Computed values

HSE06 gives a cadmium atom occupying a gold lattice site in YAuAl (No. 62) (1 in 8) a DOS within ~0.4 eV of E$_{F}$ of 0.389 states/eV per atom.

HSE06 predicts that an indium atom occupying a silicon lattice site in La$_{2}$Ni$_{2}$GeSi (No. 99) (1 in 4) has a DOS within ~0.4 eV of E$_{F}$ of 0.529 states/eV per atom.

r2SCAN+rVV10 predicts that a neutral iron-site vacancy (site 3 of 3) in Fe$_{3}$Co$_{4}$Ga (No. 123) (32-atom cell) has a DOS within ~0.4 eV of E$_{F}$ of 0.509 states/eV per atom, a spin polarization ratio near the Fermi energy of -37.12 %, a total spin magnetic moment of the cell of 54.59 μ_B and a maximum spin magnetic moment on a single atom of 3.000 μ_B.

r²SCAN predicts that Sc$_{3}$InO$_{2}$ (No. 59) has a DOS within ~0.4 eV of E$_{F}$ of 0.339 states/eV per atom.

rVV10 gives S substituting for Te in VPt2Se4Te2 (C2/m) (1 in 6) a DOS within ~0.4 eV of E$_{F}$ of 0.478 states/eV per atom, a spin polarization ratio near the Fermi energy of 36.80 %, a total spin magnetic moment of the cell of 3.374 μ_B and a maximum spin magnetic moment on a single atom of 1.564 μ_B.

PBEsol gives Sb substituting for Si (6-fold site) in Zr2Ni12Si7 (P-3) (1 in 14) a DOS within ~0.4 eV of E$_{F}$ of 0.541 states/eV per atom.

optB88-vdW predicts that a neutral oxygen-site vacancy in Mg$_{2}$Sc$_{6}$CO (No. 225) (40-atom cell) has a DOS within ~0.4 eV of E$_{F}$ of 0.989 states/eV per atom.

HSE06 predicts that a neutral rhodium-site vacancy in perovskite-type ScRh$_{3}$B (35-atom cell) has a DOS within ~0.4 eV of E$_{F}$ of 0.359 states/eV per atom.

PBEsol predicts that an indium atom occupying a ruthenium lattice site in CsCl-type RuSi (1 in 16) has a DOS within ~0.4 eV of E$_{F}$ of 0.279 states/eV per atom.

PBEsol gives PuOF (No. 129) (remark: doubtful) a DOS within ~0.4 eV of E$_{F}$ of 1.584 states/eV per atom and a spin polarization ratio near the Fermi energy of 100 %.

PBEsol gives a zinc atom occupying an indium lattice site in Y$_{3}$Ru$_{2}$In (No. 123) (1 in 4) a DOS within ~0.4 eV of E$_{F}$ of 0.566 states/eV per atom.

HSE06 gives a neutral C-on-N antisite (site 5 of 5) in Nb3Mo3CN5 (P3m1) (48-atom cell) a DOS within ~0.4 eV of E$_{F}$ of 0.345 states/eV per atom.

SOGGA predicts that Cu$_{4}$MoSO$_{10}$ (No. 8) has a DOS within ~0.4 eV of E$_{F}$ of 0.424 states/eV per atom.

HSE06 gives a nickel atom occupying a cobalt lattice site in InCoSb (No. 216) (1 in 8) a DOS within ~0.4 eV of E$_{F}$ of 0.417 states/eV per atom.

PBEsol predicts that a neutral germanium-on-titanium antisite defect (14-fold site) in Ti$_{5}$Ge$_{3}$ (No. 69) (32-atom cell) has a DOS within ~0.4 eV of E$_{F}$ of 0.917 states/eV per atom.

MS-B86bl gives a neutral yttrium-on-calcium antisite defect in Ca$_{2}$YAu$_{3}$ (No. 65) (24-atom cell) a DOS within ~0.4 eV of E$_{F}$ of 0.575 states/eV per atom.